Within HSE06-D3(BJ)//r2SCAN+rVV10 with a ωB97M-V cluster correction, the etch step (*O)2SiF2 + HF(g) + HF(g) → (*O)SiF3 + *OH + HF(g) (HF breaking the Si-O back bond, with a second HF as the proton's relay; once the site has reacted with 1 HF) on amorphous SiO2 with 1.4 free OH per nm² (at the Si that starts bonded to F at 1.58, F at 1.58, O at 1.59 and O at 1.60 Å, whose 1.60 Å bond breaks, 1.45 nm² cell) (remark: not checked against measurements; one patch of a glass that a learned potential made; one site of one small amorphous model; the surface is metastable, as it has a lower form) is found to have a reaction energy (from the separated reactants to the separated products) of -0.37 eV and a reaction energy (from the separated reactants to the adsorbed products, before desorption) of -0.82 eV.

Substitutional Nb solute on the Ag site at a coherent (111) twin boundary in Ag in No. 225 was studied in r2SCAN (remark: this method missed its lab check), where its change in the fault energy per 1% of sites (estimated for a dilute random solution) equals 1.4 mJ/m².

interfacial Si at coincident Mo(001)/TiN(001) (1 solute per 0.79 nm², 8:9 surface unit cell match, twist angle 45°, TiN strain -0.7% and -0.7%) was studied in r2SCAN (remark: this method missed its lab check; an idealized interface, with no sites tried inside the TiN), where its Rice-Wang change in the work of separation per solute atom (negative if embrittling) (solute on the Mo fracture surface) equals -0.09 eV and its change in the work of separation per area (solute on the Mo fracture surface) equals -0.02 J/m².

An H atom (neighbours Ga at 1.61 Å (which has 4 O), Zn at 1.81 Å (4 O); nearest O at 2.32 and 2.48 Å) at an O vacancy holding one H (charge 0; as H on metal; the missing O was bonded to 1 Ga and 3 Zn; nearest metals Zn at 1.5 Å, Ga at 2.1 Å, Zn at 2.6 Å, Zn at 3.1 Å and Ga at 3.2 Å) in a-In–Ga–Zn–O with cation ratio In:Ga:Zn = 1:3:6 was studied in HSE06 on r2SCAN geometries (remark: not checked against measurements; a learned potential made the glass; this form is never the stable one in HSE06), where its isotropic ¹H hyperfine coupling equals 7.3 MHz, its principal ¹H hyperfine value (smallest in size) equals 6.0 MHz, its principal ¹H hyperfine value (middle in size) equals 6.5 MHz and its principal ¹H hyperfine value (largest in size) equals 9.5 MHz.

Within PBEsol ΔSCF on HSE06 geometries, an O atom (bonded to 3 Hf at 1.99 to 2.12 Å; 1.2 Å into the amorphous HfO2 from the interface) in a stack of a-HfO2/a-SiO2 stack (model 2) (remark: atoms' shifts narrowly missed their lab check; one small model of the interface) is found to have a core-level O 1s binding-energy shift (relative to the mean line inside the amorphous HfO2) of 0.10 eV, an initial-state part of the O 1s shift (relative to the mean line inside the amorphous HfO2) of -0.08 eV and a final-state (screening) part of the O 1s shift (relative to the mean line inside the amorphous HfO2) of 0.18 eV.

An O atom (bonded to 1 In and 2 Ga; 3.44 Å from the defect) at an O vacancy (charge 0; the missing O was bonded to 2 In, 1 Ga and 1 Zn; nearest metals Zn at 1.5 Å, Ga at 1.6 Å, In at 2.3 Å, In at 2.6 Å and Zn at 3.8 Å) in low-density non-crystalline InGaZnO4 (mass density 5.53 g/cm³) was studied in r2SCAN (remark: such values missed their lab check; a learned potential made the glass), where its quadrupole coupling C_Q of ¹⁷O equals 4.24 MHz and its field-gradient asymmetry η equals 0.45.

Within ωB97M(2)//PBE0-D3(BJ), the gas-phase reaction Ir(hfac)(CO)2 → Ir(CO)2 + hfac (hfac: hexafluoroacetylacetonato) (remark: not checked against measurements; spin-orbit coupling is treated only roughly) is found to have a bond dissociation enthalpy at 298 K of 472.2 kJ/mol.

Within rev-vdW-DF2, 1,5-cyclooctadiene adsorbed as an adlayer on Ru(0001) (1.59 nm² cell, cod: 1,5-cyclooctadiene) (remark: not checked against measurements; a forced packing, past saturation) is found to have a mean adsorption energy per adsorbate (negative if bound) (3.8 per nm²) of -1.21 eV and a mean adsorption energy per adsorbate (negative if bound) (4.4 per nm²) of -0.34 eV.